Calculated properties

MnRh$_{2}$Zn (Fm$\bar{3}$m) by r²SCAN -> interband ε2 (0.5 eV) 70, interband ε2 (0.75 eV) 60, interband ε2 (1 eV) 45, interband ε2 (1.25 eV) 36, interband ε2 (1.5 eV) 22, interband ε2 (2 eV) 22
Am$_{2}$Sn$_{2}$O$_{7}$ (Fd$\bar{3}$m) by HSE -> theoretical band gap 2.5 eV
B8 beryllium selenide by r²SCAN -> theoretical band gap 0.8 eV [experiment: BeSe (F-43m): band gap = 4.0 eV]
CaCoSnO$_{4}$ (Imma) by r2SCAN+U -> mean Bader basin volume (Ca) 13.5 Å³, mean Bader basin volume (Co) 10.2 Å³, mean Bader basin volume (Sn) 10.1 Å³, mean Bader basin volume (O) 14.6 Å³